Simulation summary

formula & symmetry & system & method & remark & result \\
\hline
tetragonal PbFAt & P4/nmm & - & r2SCAN+rVV10 & - & formation energy from the elements -1.73 eV atom⁻¹ \\
orthorhombic intermetallic RuNiCu$_2$Al$_4$ & Amm2 & - & AM05 & - & near-Fermi-level density of states (DOS, window half-width ≈ 0.4 eV) 0.319 states/eV per atom \\
trigonal scandium tin antimonide (Sc$_{10}$Sn$_3$Sb$_3$) & P31m & In$_{\mathrm{Sb}}$ center, 1 in every 9 substituted & PET-OMat-S (machine-learned potential) & - & energy of substitution 1.14 eV \\
rhombohedral potassium scandium sulfide (KScS$_2$) & R$\bar{3}$m & (11$\bar{2}$0) surface, 7.6 Å slab & DFT-r2SCAN & - & valence band maximum below the vacuum level 4.94 eV \\
rhombohedral intermetallic Ta$_3$Nb$_3$Pt$_2$ & R32 & neutral Vac$_{\mathrm{Nb}}$ center, 32-atom cell, chemical potentials of the pure elements & PET-OMat-S (machine-learned potential) & - & energy of formation 2.70 eV \\
tetragonal intermetallic NbMo$_4$Cr(101) surface & P4/mmm & 11.8 Å slab & DFT-HSE06 & - & work function φ 3.73 eV \\
L12 CrPt$_3$(311) surface & Pm$\bar{3}$m & 5.8 Å slab & DFT-HSE06 & doubtful: it includes the strain energy of another functional's geometry & γ$_{surf}$ 1.97 J m-2 \\
Ge$_2$SeTe & - & isolated sheet & HSE12 & doubtful & valence band maximum below the vacuum level 4.32 eV \\
tetragonal La$_2$ScTe$_2$S$_2$ & I4/mmm & neutral Te$_{\mathrm{S}}$ center, 35-atom cell, chemical potentials of the pure elements & DFT-PBEsol & - & energy of formation 2.62 eV \\
monoclinic barium niobium nitride (Ba$_2$NbN$_3$) & C2/c & (001) surface, 19.7 Å slab & r2SCAN+D3(BJ) & - & valence band maximum below the vacuum level 3.66 eV \\
hexagonal MnO (manganous oxide) & P$\bar{6}$2m & - & SOGGA11 & doubtful & electron spin polarization in an energy window around E$_F$ 56.63 % \\
SnGe2SiO8 & Cmmm & neutral Li interstitial, 24-atom cell & DFT-PBEsol & - & maximum atomic displacement in the host lattice 0.166 Å \\
RuSn2 & I4/mcm & Sr substituting for Ru, 1 in 8 & DFT-r2SCAN & - & lattice parameter a 6.508 Å; c-axis length 5.930 Å; average distance from the dopant site to its 10 nearest neighbors 3.086 Å; volume change per atom 6.895 % \\
trigonal Mn$_6$CN$_2$ & P$\bar{3}$1m & - & optPBE-vdW & doubtful: it includes the strain energy of another functional's geometry & formation energy from the elements -0.27 eV atom⁻¹ \\
C15 NbCo$_2$ & - & Rh$_{\mathrm{Nb}}$ center, 1 in every 8 substituted & DFT-HSE06 & - & electron spin polarization in an energy window around E$_F$ 8.89 %; maximum spin magnetic moment on a single atom 2.283 μ_B \\
La3Zn8In3 & C2/m & neutral La-on-In antisite (8-fold site), 28-atom cell, from the pure elements & DFT-HSE06 & doubtful: it includes the strain energy of another functional's geometry & energy of formation 1.11 eV \\
ytterbium gold silicide (YbAu$_2$Si$_2$) & - & (100)-oriented slab, roughly 11 angstroms thick & SCAN+rVV10 & - & near-Fermi-level density of states (DOS, window half-width ≈ 0.2 eV) 0.399 states/eV per atom \\
orthorhombic intermetallic Ni$_3$AgCu$_4$ & Pmm2 & In$_{\mathrm{Ag}}$ center, 1 in every 4 substituted & DFT-r2SCAN & doubtful & net spin magnetic moment per cell 3.772 μ_B \\
rhombohedral intermetallic Ca$_2$LaZn$_2$Ga$_2$ & R$\bar{3}$m & neutral Ga$_{\mathrm{Zn}}$ center, 28-atom cell, chemical potentials of the pure elements & PET-OMat-S (machine-learned potential) & - & energy of formation -0.30 eV \\
tetragonal intermetallic Hf$_2$Al(100) surface & I4/mcm & 13.5 Å slab & BLYP & - & near-Fermi-level density of states (DOS, window half-width ≈ 0.2 eV) 0.977 states/eV per atom \\
tetragonal NiSe (nickel monoselenide) & P4$_2$/mnm & (001) surface, 10.7 Å slab & DFT (LDA) & doubtful: it includes the strain energy of another functional's geometry & γ$_{surf}$ 0.99 J m-2 \\
Sn3AsTe2 & C2/m & - & DFT-HSE06 & doubtful: it includes the strain energy of another functional's geometry & formation energy from the elements -0.14 eV atom⁻¹ \\
rhombohedral TaS$_2$ (tantalum disulphide) & R$\bar{3}$m & Pb$_{\mathrm{Ta}}$ center, 1 in every 8 substituted & HSE06+D3(BJ) & - & energy of substitution 4.65 eV \\
monoclinic KLaHfZrO$_6$ & Cm & - & DFT-r2SCAN & - & formation energy from the elements -3.43 eV atom⁻¹ \\